- N_O near the a-HfO2/a-InGaZn4O7 interface, 2.8 Å into the amorphous HfO2 from interface 2, at a site bonded to 3 Hf + 1 Zn: HSE06 (remark: one site in one model; this method missed its lab check) isotropic 14N hyperfine splitting constant of the atom bearing the most spin density, in the 0 charge state 38.6 MHz
- N_O near the a-SiO2/a-InGaZnO4 interface, 2.5 Å into the amorphous InGaZnO4 from interface 1, at a site bonded to 1 Ga + 1 In + 1 Zn: HSE06 (remark: one site in one model; this method missed its lab check) isotropic 14N hyperfine splitting constant of the atom bearing the most spin density, in the +4 charge state 47.0 MHz
- N on O's site near the interface of amorphous HfO2 on amorphous InGa3Zn2O8, 5.5 Å into the amorphous HfO2 from interface 1, at a site bonded to 4 Hf: HSE06 (remark: one site in one model; this method missed its lab check) isotropic 14N hyperfine splitting constant of the atom bearing the most spin density, in the +2 charge state 23.0 MHz
- N_O near the SiO2/Al0.25Ga0.75N polar-face interfaces, 5.5 Å into the amorphous SiO2 from interface 2, the N face, (000-1), of Al0.25Ga0.75N against SiO2, at a site bonded to 2 Si: HSE06 (remark: one site in one model; this method missed its lab check) isotropic 14N hyperfine splitting constant of the atom bearing the most spin density, in the +2 charge state 28.9 MHz
- V_Ga near the interface of HfO2 with the (0001) face of GaN, 1.6 Å into the GaN from interface 2, the N face, (000-1), of GaN against HfO2, at a site bonded to 4 N: HSE06 (remark: one site in one model; this method missed its lab check) isotropic 14N hyperfine splitting constant of the atom bearing the most spin density, in the 0 charge state 22.7 MHz
- V_Ga near the interface of Al2SiO5 with the (0001) face of GaN, 1.5 Å into the GaN from interface 2, the N face, (000-1), of GaN against Al2SiO5, at a site bonded to 4 N: HSE06 (remark: one site in one model; this method missed its lab check) isotropic 14N hyperfine splitting constant of the atom bearing the most spin density, in the -2 charge state 34.7 MHz
- missing O atom with N added, near the boundary of amorphous ZrO2 on amorphous SiO2, 1.2 Å into the amorphous ZrO2 from interface 1: HSE06 (remark: one site in one model; the defect moves or rebonds away from this site; this method missed its lab check) isotropic 14N hyperfine splitting constant of the atom bearing the most spin density, in the +4 charge state 41.4 MHz
- N_O near the a-Al2O3/a-InGaZnO4 interface, 1.4 Å into the amorphous Al2O3 from interface 2, at a site bonded to 3 Al: HSE06 (remark: one site in one model; this method missed its lab check) isotropic 14N hyperfine splitting constant of the atom bearing the most spin density, in the +2 charge state 33.0 MHz
- O vacancy with 2 N in place of 2 O beside it near the interface of amorphous HfO2 on monolayer WS2, 1.1 Å into the amorphous HfO2 from interface 1: HSE06+D3(BJ) (remark: one site in one model; involves a charge at which two N have bonded as N2 or its anion; the defect moves or rebonds away from this site; this method missed its lab check) isotropic 14N hyperfine splitting constant of the atom bearing the most spin density, in the +5 charge state 5.5 MHz
- V_Ga near the interface of pseudomorphic Al0.5Ga0.5N on GaN(0001), 1.0 Å into the Al0.5Ga0.5N from interface 2, the N face, (000-1), of GaN against Al0.5Ga0.5N, at a site bonded to 4 N: HSE06 (remark: one site in one model; this method missed its lab check) isotropic 14N hyperfine splitting constant of the atom bearing the most spin density, in the -2 charge state 31.9 MHz